{"compound": "H-covered Ge(001)-2×1", "system": "band of the twist of GeH2 bonded to two Ge (mixed with the wag of GeH2 bonded to two Ge; 2 modes per cell) at the reacting site before the step H* + H* → H2(g) (with both atoms from the first of two neighbouring top atoms that aren't dimerised (GeH-H and GeH-H); each site atom also has an outer H), 2.6 nm² cell", "method": "PBEsol", "remark": "not checked against measurements; rough, from few k-points", "absolute IR intensity A per cell (E ∥ surface, both directions summed) [km/mol]": 530}
{"compound": "4H-carborundum", "space_group": "P6_3mc", "system": "Cl at the C position (ClC), C_h site, net magnetic moment 0 μB at q = +3 and 1 μB at q = +2, not the lowest-energy form but a metastable one at q = +3", "method": "DD-r2SCAN", "generalized coordinate change ΔQ, charge states +3/+2 [amu^½ Å]": 1.43, "largest atomic displacement between the +3 and +2 charge states [Å]": 0.25}
{"compound": "monoclinic hafnium(IV) oxide", "system": "Pd interstitial defect (Pd_{i}), most stable configuration on the diffusion path", "method": "PBEsol", "remark": "not checked against measurements", "lowest principal value of the defect elastic dipole, q = +2, Fermi energy at the valence-band maximum (expansion positive) [eV]": 6.2, "elastic dipole tensor, middle principal component, q = +2, EF at VBM, positive if the defect expands the lattice [eV]": 15.1, "highest principal component of the elastic dipole tensor, P_max (charge state +2, Fermi level at the valence band maximum, positive for expansion of the host) [eV]": 15.2}
{"compound": "gas-phase reaction NbCl5 + HCOOH → Nb(HCOO)Cl4 + HCl", "method": "PW6B95-D3(BJ)//ωB97X-D3(BJ)", "remark": "the same calculation in ωB97M-V missed its lab check on transition metals' reaction enthalpies", "ΔHr(T = 298 K) [kJ mol⁻¹]": -11.1}
{"compound": "aqueous Si–Ge cleavage reaction between HF2⁻ and Si(OSiH3)(GeH3)2-GeH3 (a molecular model of SiGe with a native oxide overlayer)", "system": "3 additional explicit water molecules, 1 M etchant, associative mechanism", "method": "ωB97M-V/SMD//B3LYP-D4", "remark": "this method missed its lab check", "complexation free energy at 25 °C (reactant complex minus separated reactants) [kJ mol⁻¹]": 33.5, "relative Gibbs free energy of TS1 (Si-F bond forming and 2 H transfers, 25 °C, separated reactants set to zero) [kJ mol⁻¹]": 47.5, "free-energy difference at 25 °C (first intermediate, an adduct, minus separated reactants) [kJ mol⁻¹]": 40.4, "Gibbs free energy of the second intermediate (bond cleaved, new group on the central atom) relative to the separated reactants at 25 °C [kJ mol⁻¹]": 47.3, "G(TS3) − ΣG(isolated reactants) for Si–F bond making with H transfer at 25 °C [kJ mol⁻¹]": 52.7, "relative free energy ΔG of the bond-cleaved intermediate Int3 bearing a new group on the centre at 25 °C (separated reactants taken as zero) [kJ mol⁻¹]": 48.8}
{"compound": "Mo (molybdenum)", "space_group": "Im-3m", "system": "freestanding 0.63 nm thick membrane with (100) surface orientation, made, 4 atomic layers thick, top surface covered by an ordered chlorine overlayer at 10.1 atoms nm⁻², T = 300 K, current ∥ [001]", "method": "RPBE on rescaled r2SCAN geometries", "remark": "not checked against measurements; the adsorbed atoms are so close that they probably repel and overlap", "ballistic-limit G/W (chemical potential shift Δμ = -0.2 eV) [G₀/nm]": 8.01, "ballistic-limit G/W (chemical potential shift Δμ = -0.1 eV) [G₀/nm]": 6.29, "ballistic-limit G/W (chemical potential shift Δμ = +0.1 eV) [G₀/nm]": 6.23, "ballistic-limit G/W (chemical potential shift Δμ = +0.2 eV) [G₀/nm]": 7.02}
{"compound": "aqueous [In(H2P2O7)(H2O)5]⁺", "system": "octahedral, singlet, ligand bound by 1 phosphoryl O, protonated at phosphoryl O ×2; ligand, in any protonation state: pyrophosphate", "method": "ωB97M-V/SMD//B3LYP-D4 with 12 explicit outer waters", "intrinsic atomic orbital charge summed over the explicit outer waters [e]": 0.48}
{"compound": "α-cristobalite SiO2(101) surface with a single-silanol density of 4.9 nm⁻²", "system": "reaction O-WF5* + SiH4 → O-WHF4* + SiH3F (ligand swap with a co-reactant; following O-H* + WF6 → O-WF5* + HF; the grafted W is bonded to one O of the surface), in-plane supercell area 1.63 nm²", "method": "RPBE//r2SCAN+rVV10", "remark": "not checked against measurements", "E_ads before reaction (negative = bound) [eV]": 0.18, "reaction energy from separated reactants to separated products [eV]": 0.45, "E_rxn at the most stable site found (separated products vs. separated reactants) [eV]": 0.92, "E(adsorbed products) − E(separated reactants), before desorption [eV]": 0.84, "desorption energy of the gas-phase product [eV]": -0.39}